With DD-PBE0 on HSE06 geometries, we obtain for N_O–N_O in wurtzite ZnO (charge +1, spin 1/2, about C1 symmetry, nucleus: Zn with 3 O at 1.92 to 1.93 Å and 1 N at 2.16 Å, 2.16 Å from the atom with the most spin) (remark: this charge is never the stable one) a quadrupole coupling eQVzz/h of ⁶⁷Zn of 43.2 MHz and a net spin on the atom (in its Voronoi cell) of 0.017 electrons.

Calculations on Mg_Zn–Vac_Zn in InGaZnO₄ (P2/m, monoclinic) (Ga and Zn ordered in rows, charge -1, spin 1/2, about C1 symmetry, nucleus: Zn with 4 O at 1.97 to 1.99 Å, 1.99 Å from the atom with the most spin) with HSE06 hybrid DFT (remark: this charge is never the stable one) yield a quadrupole coupling eQVzz/h of ⁶⁷Zn of 10.6 MHz, a field-gradient asymmetry η of 0.22, a net spin on the atom (in its Voronoi cell) of 0.001 electrons, a net s spin on the atom (in its PAW sphere) of -0.004 electrons, a net p spin on the atom (in its PAW sphere) of -0.006 electrons and a net d spin on the atom (in its PAW sphere) of 0.010 electrons.